Task: estimate the ωB97M(2)//PBE0-D3(BJ) result for the gas-phase reaction GeH3(OEt) → GeH3(OH) + C2H4 (remark: not checked against measurements).
Answer: activation enthalpy at 298 K (one step) 263.6 kJ/mol

Q: What does ωB97M-V//PBE0-D3(BJ) give for the gas-phase reaction Mo(OMe)6 + NH3 → Mo(NH2)(OMe)5 + MeOH (remark: not checked against measurements; the barrier from the reactants' complex may be much higher)?
A: The activation enthalpy at 298 K (one step, from separated reactants) is 80.2 kJ/mol, the Gibbs energy of activation at 298 K and 1 bar (one step, from separated reactants) is 135 kJ/mol, the Gibbs energy of activation at 500 K and 1 bar (one step, from separated reactants) is 170 kJ/mol and the Gibbs energy of activation at 700 K and 1 bar (one step, from separated reactants) is 203 kJ/mol.

Q: What does PBE0-D3(BJ)//ωB97X-D3(BJ) give for the gas-phase reaction MoCl4 + CH3OH → Mo(CH3O)Cl3 + HCl (remark: the same calculation in ωB97M-V missed its lab check on activation energies; the saddle lies below the separated products)?
A: The activation enthalpy at 298 K (from separated reactants, triplet path) is -4.2 kJ/mol.

Q: What does ωB97M-V give for the gas-phase reaction S(OEt)2 → S(OH)(OEt) + C2H4 (remark: not checked against measurements)?
A: The activation enthalpy at 298 K (one step) is 245.3 kJ/mol, the Gibbs energy of activation at 298 K and 1 bar (one step) is 243 kJ/mol, the Gibbs energy of activation at 500 K and 1 bar (one step) is 241 kJ/mol, the Gibbs energy of activation at 700 K and 1 bar (one step) is 238 kJ/mol and the activation entropy at 298 K and 1 bar (one step) is 9 J/(mol K).

Task: estimate the PW6B95-D3(BJ)//ωB97X-D3(BJ) result for the vapor-phase conversion of RhCl(PF3)2 into RhH(CH3O)Cl(PF3)2 via CH3OH oxidative addition (remark: the same calculation in ωB97M-V missed its lab check on activation energies).
Answer: activation enthalpy at 298 K (from separated reactants, singlet path) 73.0 kJ/mol

Task: estimate the ωB97M-V//PBE0-D3(BJ) result for the gas-phase reaction La(iPrCp)3 + H2O → La(iPrCp)2(OH) + iPrCpH (remark: not checked against measurements; the saddle lies below the separated products; the barrier from the reactants' complex may be much higher).
Answer: activation enthalpy at 298 K (one step, from separated reactants) 35.1 kJ/mol, Gibbs energy of activation at 298 K and 1 bar (one step, from separated reactants) 79 kJ/mol, Gibbs energy of activation at 500 K and 1 bar (one step, from separated reactants) 110 kJ/mol and Gibbs energy of activation at 700 K and 1 bar (one step, from separated reactants) 140 kJ/mol

Q: What does CCSD(T)//PBE0-D3(BJ) give for the gas-phase reaction GaEt3 + H2O → GaEt2(OH) + C2H6 (remark: not checked against measurements; the barrier from the reactants' complex may be much higher)?
A: The activation enthalpy at 298 K (one step, from separated reactants) is 45.3 kJ/mol.

Task: estimate the ωB97M-V//PBE0-D3(BJ) result for the gas-phase reaction Si(NEtMe)(OMe)3 → Si(NHMe)(OMe)3 + C2H4 (remark: not checked against measurements).
Answer: activation enthalpy at 298 K (one step) 286.1 kJ/mol, Gibbs energy of activation at 298 K and 1 bar (one step) 289 kJ/mol, Gibbs energy of activation at 500 K and 1 bar (one step) 289 kJ/mol and Gibbs energy of activation at 700 K and 1 bar (one step) 290 kJ/mol

Task: estimate the ωB97M(2)//PBE0-D3(BJ) result for the gas-phase reaction In(NEtMe)3 → InH(NEtMe)2 + MeN=CHMe (remark: not checked against measurements).
Answer: activation enthalpy at 298 K (one step) 139.7 kJ/mol

Task: estimate the PW6B95-D3(BJ)//ωB97X-D3(BJ) result for the gas-phase formation of SiCl3CH3 and Al(CH3)2Cl from SiCl4 and Al(CH3)3 via ligand exchange (remark: not checked against measurements).
Answer: activation enthalpy at 298 K (from separated reactants, singlet path) 63.9 kJ/mol

Task: estimate the ωB97M-V//PBE0-D3(BJ) result for the gas-phase reaction SbH2(NHMe) → SbH + MeNH2 (remark: not checked against measurements; the products need a change of spin).
Answer: activation enthalpy at 298 K (one step) 183.0 kJ/mol, Gibbs energy of activation at 298 K and 1 bar (one step) 183 kJ/mol, Gibbs energy of activation at 500 K and 1 bar (one step) 183 kJ/mol and Gibbs energy of activation at 700 K and 1 bar (one step) 184 kJ/mol

Task: estimate the PBE0-D3(BJ) result for the gas-phase reaction Pb(NEt2)4 → Pb(NHEt)(NEt2)3 + C2H4 (remark: not checked against measurements).
Answer: activation enthalpy at 298 K (one step) 219.5 kJ/mol and activation entropy at 298 K and 1 bar (one step) 0 J/(mol K)

Task: estimate the PW6B95-D3(BJ)//ωB97X-D3(BJ) result for the gas-phase protolysis TiCl4 + CH3OH → Ti(CH3O)Cl3 + HCl (remark: the same calculation in ωB97M-V missed its lab check on activation energies).
Answer: activation enthalpy at 298 K (from separated reactants, singlet path) 21.1 kJ/mol

Task: estimate the ωB97M-V//ωB97X-D3(BJ) result for the gas-phase abstraction Pt(MeCp)(CH3)3 + H → Pt(cyclo[C(CH2)CHCHCHCH])(CH3)3 + H2 (remark: this method missed its lab check on activation energies).
Answer: activation enthalpy at 298 K (from separated reactants, doublet path) 27.6 kJ/mol

Q: What does PBE0-D3(BJ)//ωB97X-D3(BJ) (ωB97X-V for some structures) give for gas-phase silyl group transfer between MoCl4 and SiH2Cl2 producing Mo(SiHCl2)Cl3 and HCl (remark: not checked against measurements)?
A: The activation enthalpy at 298 K (from separated reactants, triplet path) is 121.7 kJ/mol.

Q: What does r²SCAN-D4//PBE0-D3(BJ) give for the gas-phase reaction Mo(NEt2)4 → MoH(NEt2)3 + EtN=CHMe (remark: not checked against measurements; the saddle lies below the separated products; the products need a change of spin)?
A: The activation enthalpy at 298 K (one step) is 83.1 kJ/mol.

Task: estimate the ωB97M-V//ωB97X-D3(BJ) result for the gas-phase reaction WF6 + cyclo[OSiH2OSiH2OSiH2] → W(OSiH2OSiH2OSiH2F)F5 (second reactant: a molecular model of a siloxane ring of three Si; surface modeled: silica) (remark: not checked against measurements; part of the path wasn't followed, so the barrier may be higher).
Answer: activation enthalpy at 298 K (from separated reactants, singlet path) 67.9 kJ/mol

Q: What does PW6B95-D3(BJ)//ωB97X-D3(BJ) give for gas-phase silyl group transfer between TiCl4 and Si2H6 producing Ti(SiH3)Cl3 and SiH3Cl (remark: not checked against measurements)?
A: The activation enthalpy at 298 K (from separated reactants, singlet path) is 151.5 kJ/mol.

Task: estimate the CCSD(T)//PBE0-D3(BJ) result for the gas-phase reaction Ga(OEt)3 + H2S → Ga(OEt)2(SH) + EtOH (remark: not checked against measurements; the reactants first form a complex; the barrier from the reactants' complex may be much higher).
Answer: activation enthalpy at 298 K (one step, from separated reactants) -17.5 kJ/mol

Task: estimate the PBE0-D3(BJ) result for the gas-phase reaction NbO(NMe2)3 → Nb(O)H(NMe2)2 + MeN=CH2 (remark: not checked against measurements; the saddle lies below the separated products).
Answer: activation enthalpy at 298 K (one step) 193.4 kJ/mol and activation entropy at 298 K and 1 bar (one step) 1 J/(mol K)

Task: estimate the ωB97M-V//PBE0-D3(BJ) result for the gas-phase reaction PH2(OH) → PH + H2O (remark: not checked against measurements; the products need a change of spin).
Answer: activation enthalpy at 298 K (one step) 270.6 kJ/mol, Gibbs energy of activation at 298 K and 1 bar (one step) 269 kJ/mol, Gibbs energy of activation at 500 K and 1 bar (one step) 268 kJ/mol and Gibbs energy of activation at 700 K and 1 bar (one step) 267 kJ/mol

Task: estimate the PBE0-D3(BJ)//ωB97X-D3(BJ) result for the gas-phase reaction Si(CH3)3(OCH3) + Si(OOH)(OSiH3)3 → Si(CH3)3(OOSi(OSiH3)3) + CH3OH (second reactant: a molecular model of a hydroperoxide; surface modeled: silica) (remark: not checked against measurements).
Answer: activation enthalpy at 298 K (from separated reactants, singlet path) 81.9 kJ/mol

Task: estimate the CCSD(T)//ωB97X-D3(BJ) result for the gas-phase abstraction MoCl4 + SiH3 → MoCl3 + SiH3Cl (remark: the same calculation in ωB97M-V missed its lab check on activation energies; its basis overbinds saddles with such heavy atoms, so the barrier is probably too low).
Answer: activation enthalpy at 298 K (from separated reactants, quartet path) -42.2 kJ/mol

Q: What does ωB97M(2)//PBE0-D3(BJ) give for the gas-phase reaction Te(iPr)2 + NH3 → Te(iPr)(NH2) + C3H8 (remark: not checked against measurements; the barrier from the reactants' complex may be much higher)?
A: The activation enthalpy at 298 K (one step, from separated reactants) is 252.9 kJ/mol.